First-principles data

Compound, Space group, Functional, Result
Ba5Cd2Sb5F, Cmcm, r²SCAN+rVV10, shear modulus 24.0 GPa; Young's modulus E 59.4 GPa; Poisson ratio (ν) 0.24; D_calc 5.80 g cm⁻³; bulk modulus −V(∂P/∂V) 37.6 GPa; AU 0.34
LaRh4In6, I-42m, r2SCAN meta-GGA, In 5s electron count per atom (filled states) 1.2; mean energy of the filled indium 5s states measured from the Fermi level -5.35 eV; In 5p electron count per atom (filled states) 1.8; mean energy of the filled indium 5p states measured from the Fermi level -2.72 eV
La4O3N, Cmmm, r2SCAN meta-GGA, shear modulus 67.4 GPa; Young's modulus E 173 GPa; Poisson ratio (ν) 0.28; D_calc 7.36 g cm⁻³; bulk modulus −V(∂P/∂V) 133 GPa; AU 0.27
NiRh2Pd, P4/mmm, r2SCAN meta-GGA, bare Drude plasma energy 7.19 eV; lowest unscreened intraband plasma energy over electric-field directions 6.64 eV; lowest plasmon energy 8.32 eV; plasmonic FOM (−Re ε/Im ε) at 633 nm 0.82; solar absorptivity of the opaque material 23 %; daylight transmittance of a 10 nm film 15 %
Ca3CuRhO6, C2/c, r2SCAN meta-GGA, Vzz at the Cu nucleus -6.42 ×10²¹ V/m²; asymmetry parameter of the electric field gradient at Cu 0.22; Cu quadrupolar coupling constant CQ (absolute value) 34.1 MHz; max. NQR freq. (Cu) 17.2 MHz; Vzz at the Rh nucleus -13.3 ×10²¹ V/m²; asymmetry parameter of the electric field gradient at Rh 0.40
BC9N2Br2Cl5F2, P-1, r²SCAN+rVV10, valence-band separation Ev1 − Ev2 0.08 eV
PaZrI4, Cm, r²SCAN+rVV10, electron effective mass m* 8.70 m_e
Ca4AgCd3, R-3m, r2SCAN meta-GGA, first-neighbor distance r(Ca–Ag) 3.22 angstrom; first-neighbor distance r(Ca–Cd) 3.24 angstrom
Pd8Ge2Te, C2/m, r2SCAN meta-GGA, first-neighbor distance r(Pd–Ge) 2.45 angstrom; first-neighbor distance r(Pd–Te) 2.70 angstrom
calcium metastannate (CaSnO3), P21/c, r2SCAN meta-GGA, average QTAIM atomic volume of Ca 12.3 Å3; average QTAIM atomic volume of Sn 10.1 Å3; average QTAIM atomic volume of O 14.0 Å3
Ti2PSe, R3m, r2SCAN meta-GGA, σ_abs/V for a small spherical nanoparticle in water at λ = 400–700 nm 18 μm²/μm³; σ_abs/V for a small spherical nanoparticle in water at λ = 700–1350 nm 7.1 μm²/μm³
pretulite (scandium(III) phosphate), -, r²SCAN shifted to the HSE06 gap, "E_onset (direct absorption, α = 1/μm) 7.01 eV; calculated onset–gap separation (E_onset − E_gap) 0.31 eV; E_onset (direct absorption, α = 10/μm) 7.08 eV; α_direct at λ = 589 nm 0.00 per μm; ideal PCE at 0.5 μm absorber thickness (direct transitions only) 0.0 %"